Calculated properties

When TiHfS4 (P-6m2) is calculated with HSE06+D3(BJ), the computed minimum direct energy gap is 1.460 eV.

When RbInO2 (R-3m) (+3% uniaxial strain along [0001], other dimensions held) is calculated with Hartree-Fock, the computed minimum direct energy gap is 11.69 eV.

We ran rSCAN on GaAl3PSb3 (Cm) and found that its computed minimum direct energy gap is 0.793 eV.

When CsMg4Bi3 (P4/mmm) is calculated with DFT-LDA, the computed minimum direct energy gap is 0.642 eV.

We ran LDA+U on Mg4ZnS3Se2 (R3m) (+1% biaxial strain in the (0001) plane) and found that its computed minimum direct energy gap is 2.421 eV.

We ran DD-r²SCANH+SOC on KInH2F4 (I422) and found that its computed minimum direct energy gap is 7.053 eV.

When rock salt ScN (+3% uniaxial strain along [111]) is calculated with HSE06 hybrid DFT, the computed minimum direct energy gap is 1.913 eV, the E(ε) − E(0) is 13.82 meV/atom and the uniaxial stress (tension positive) is 13.11 GPa. In experiments on unstrained ScN (rock-salt, Fm-3m), the smallest direct gap is 2.1 eV.

When In2Al4P3Sb3 (P3m1) (-2% biaxial strain in the (11-20) plane) is calculated with B1WC, the computed minimum direct energy gap is 0.341 eV.

We ran HSE06 hybrid DFT on K2Li2SeTe (P4mm) (+2.4% uniaxial strain along [110], other dimensions held) and found that its computed minimum direct energy gap is 3.163 eV, its E(ε) − E(0) is 2.154 meV/atom and its uniaxial stress (tension positive) is 1.024 GPa.

When Cd3ZnS3Te (R3m) is calculated with PBEsol+U, the computed minimum direct energy gap is 0.795 eV.

We ran r²SCANh on Ag2GeTe3 (Cmc2_1) (on the lattice of Ag2SiTe3) and found that its computed minimum direct energy gap is 0.793 eV.

We ran SCAN on BeCu2Br4 (I-42m) and found that its computed minimum direct energy gap is 2.241 eV.